Calculated properties

1. Ge₄SOSeTe (Pm, No. 6): MS2 (remark: doubtful: it includes the strain energy of another functional's geometry) formation energy from the elements -0.3 eV/atom
2. wolfram (W), (110)-oriented slab, ~11 Å thick, outermost W replaced by Au: PBEsol nearest-neighbor distance averaged over all atoms 2.710 Å, thickness excluding van der Waals radii 9.014 Å, distance from a substituted site to the nearest host atom in the film 2.803 Å
3. Ti2CuAl (Pmmm), neutral Cu vacancy, 32-atom cell: PBEsol electronic density of states near the Fermi level (within about 0.4 eV) 0.994 states/eV per atom
4. ordered Sn₀.₂Si₀.₃Ge₀.₅ (Imm2, No. 44): PBE (remark: doubtful) isotropic shear modulus μ (Hill approximation) 41.99 GPa, aggregate Young's modulus Y (VRH) 102.0 GPa, ν (Hill average) 0.214, estimated Vickers hardness (empirical correlation) 6.340 GPa
5. ordered In₀.₅Ga₀.₅Bi (P3m1, No. 156): PBE formation energy from the elements 0.0 eV/atom
6. SnSi5C6 (P3m1): r2SCAN theoretical largest energy gap near the Fermi level 1.006 eV, theoretical energy separation between the highest filled and lowest empty states 1.006 eV
7. ordered Na₀.₅Li₀.₅FeAs (P4mm, No. 99), substitutional phosphorus on the arsenic site (PAs) (site 2 of 2), site fraction 1/8: PBE substitution energy E_sub -0.7 eV
8. Hg₃SeTe₂(100) slab (I4̄m2, No. 119), 4.5 Å thick: PBEsol IP 5.0 eV
9. hafnium(IV) chloride (HfCl₄) (P1̄, No. 2), neutral vacancy on the hafnium sublattice (VHf), simulation box of 30 atoms: PBE+D3(BJ) average outward displacement of the defect's nearest neighbors -0.406 Å, largest atomic shift in the host crystal 2.209 Å
10. Bi₅SbTe₉ (Cm, No. 8), 2D form, 2 layers thick: PBE+D3(BJ) cleavage energy 0.4 J/m²
11. Ti₅C₂N₃ (C2/m, No. 12): r2SCAN electronic density of states near the Fermi level (within about 0.4 eV) 0.315 states/eV per atom
12. ordered Zr₀.₅Ti₀.₅O₂(110) slab (Pmc2₁, No. 26), 7.1 Å thick: PBE IP 7.5 eV
13. TiNb₂AlC₂ (P3m1, No. 156), neutral vacancy on the niobium sublattice (VNb) (site 1 of 4), simulation box of 48 atoms: PBE electronic density of states near the Fermi level (within about 0.4 eV) 0.355 states/eV per atom
14. Bi2O2Te (I4/mmm): PBE+D4 mean atomic volume 21 A^3/atom
15. Zn2Ge2As3P (C2): SevenNet-l3i5 (machine-learned potential) mean atomic volume 23 A^3/atom
16. TaWS₄ (Cm, No. 8), 2D form, 4 layers thick: r2SCAN+D3(BJ)-ATM electron work function 6.0 eV
17. ZrGe₂SiO₈(010) slab (Cmmm, No. 65), 9.6 Å thick: SCAN theoretical bandgap energy 2.4 eV
18. SrPtSi (P2₁3, No. 198), neutral vacancy on the strontium sublattice (VSr), relative to the pure elements, supercell of 24 atoms: PET-OMAD-S (machine-learned potential) E_form 3.0 eV
19. Ta₄RuNi (I422, No. 97): MACE-MPA-0 (machine-learned potential) elastic tensor component C44 67.23 GPa
20. ordered Hf₀.₂₅Zr₀.₅Ti₀.₂₅Si₂ (Cm, No. 8), neutral vacancy on the silicon sublattice (VSi) (site 2 of 6), simulation box of 24 atoms: PBE electronic density of states near the Fermi level (within about 0.4 eV) 0.298 states/eV per atom
21. rock-salt tin monoarsenide(110) slab, 10.1 Å thick: PBE (remark: doubtful) electronic density of states near the Fermi level (within about 0.2 eV) 0.668 states/eV per atom
22. HfPdSi(001) slab (Pnma, No. 62), 11.3 Å thick: r2SCAN γ_surf 2.5 J/m²
23. ZrTiAs2 (P-6m2), P substituting for As (next to 6 Zr), 1 in 16: PBEsol length of lattice vector a 3.691 Å, cell length c 12.35 Å, average of the 6 shortest interatomic distances from the doping site 2.690 Å, relative change in mean atomic volume -0.520 %
24. YAuSn, (10-10) film, about 8 Å thick, with Ge for the outermost Sn: PBE nearest-neighbor distance averaged over all atoms 2.788 Å, thickness excluding van der Waals radii 6.692 Å, distance from a substituted site to the nearest host atom in the film 2.627 Å
25. ordered Ga₀.₅Al₀.₅P (P4̄m2, No. 115), substitutional mercury on the gallium site (HgGa), site fraction 1/8: PET-OMat-S+D3(BJ) (machine-learned potential) substitution energy E_sub 1.7 eV
26. ordered Al₁.₅In₀.₅O₃ (Pc, No. 7): PBEsol average distance from In to its 6 nearest neighbors 2.199 Å, average distance from Al to its 6 nearest neighbors 1.942 Å
27. ordered Ge₀.₅Si₀.₅O₂(001) slab (P4̄2₁m, No. 113), 5.6 Å thick: PET-OMAD-S (machine-learned potential) γ_surf 1.2 J/m²
28. lithium borocarbide (LiBC) (P6₃/mmc, No. 194), (112̄0) surface plane, 5.5 Å thick: LDA IP 4.4 eV
29. Y6Sc6In3Si2N13 (P1), far pair: HSEsol (remark: doubtful) total spin moment per cell 0.222 μB, largest on-site spin moment 0.186 μB
30. ordered Ge₀.₂₅Si₀.₇₅(112̄0) slab (P3m1, No. 156), H-terminated 5.8 Å slab: LDA (remark: doubtful: it includes the strain energy of another functional's geometry) surface energy γ relative to the bulk crystal and gas-phase H₂ 0.080 J/m²
31. YScInN3 (P3m1), neutral In-on-Sc antisite (site 1 of 2), 36-atom cell, from the pure elements: PBEsol E_form 4.5 eV
32. GaAlNAs (P3m1, No. 156), neutral vacancy on the nitrogen sublattice (VN), relative to the pure elements, supercell of 36 atoms: r2SCAN E_form 1.8 eV